DFT results

At the r2SCAN+U level, SrMo(BO3)2 (R-3) shows an energy above hull (E_hull) of 39 meV per atom and a density of 4.25 g/cm^3.
According to r2SCAN and r2SCAN+rVV10, S4 Sn1 Sr3 (Pmm2, orthorhombic) has a static k value of 26.6.
At the r2SCAN level, As2 Mo1 O9 Rb2 (P-1, triclinic) shows a hole Fröhlich coupling constant of 12.7 and an average LO phonon energy of 44 meV.
At the r2SCAN+rVV10 level, Cd5 S4 Te1 (R3m, rhombohedral) shows a mean vibrational frequency of 157 cm⁻¹, a ΘD from the first moment of the phonon DOS of 301 K, a width of the widest forbidden frequency range between phonon bands of 47 cm⁻¹, a zero-point energy (ZPE) of 29.2 meV per atom and a specific heat cv at 298 K of 0.286 J g⁻¹ K⁻¹.
At the r2SCAN+U level, K2SrNi(NO2)6 (Fm-3) shows a frequency of the highest phonon mode of 1410 cm⁻¹, a mean vibrational frequency of 465 cm⁻¹, a ΘD from the first moment of the phonon DOS of 892 K, a width of the widest forbidden frequency range between phonon bands of 488 cm⁻¹, a zero-point energy (ZPE) of 86.5 meV per atom and a specific heat cv at 298 K of 0.771 J g⁻¹ K⁻¹.
According to r2SCAN, lanthanum fluoride selenide (LaSeF) (P-6m2, hexagonal) has a root-mean-square displacement of La along one axis at 298 K of 0.078 angstrom, a root-mean-square displacement of Se along one axis at 298 K of 0.087 angstrom and a root-mean-square displacement of F along one axis at 298 K of 0.098 angstrom.
At the r2SCAN level, sinoite (disilicon dinitride oxide) (300 K) shows an a-axis lattice thermal conductivity of 77 W m-1 K-1, a κL,b of 97 W m-1 K-1 and a κL,c of 100 W m-1 K-1.
According to HSE06, Ca3Cu3(PO4)4 (P21/c) has an optical dielectric constant of 2.90, a RI of 1.70, a birefringence of 0.077, a R (below Eg) of 0.068 and an electronic contribution to the polarizability of 29.4 Å³ per formula unit.